Task: estimate the r²SCAN result for Hg3ZnSeS2Te in Cm.
Answer: volume 27.3 Å³/atom

Task: estimate the GFN1-xTB (tight binding) result for Al4PAs2Sb in I-42m.
Answer: volume 22.3 Å³/atom

Task: estimate the GFN1-xTB (tight binding) result for W2MoS6 in Cm (remark: doubtful: it relaxed to a cell whose proportions differ from the given one's by over 8%).
Answer: volume 17.1 Å³/atom

Q: What does GGA-PBEsol give for ZrTaSi in P4/nmm?
A: The volume is 17.8 Å³/atom.

Task: estimate the r²SCAN result for InGa2B2As5 in Imm2.
Answer: volume 19.7 Å³/atom

Task: estimate the N12 result for In5N2PSbAs in Cm.
Answer: volume 22.5 Å³/atom

Q: What does mBEEF give for RbScGeBr6 in P312?
A: The volume is 36.4 Å³/atom.

Task: estimate the r2SCAN+D3(BJ)-ATM result for Hf2TaSe4Te2 in P3m1 (under uniaxial strain of +0.5% in the [1-100] direction).
Answer: volume 26.2 Å³/atom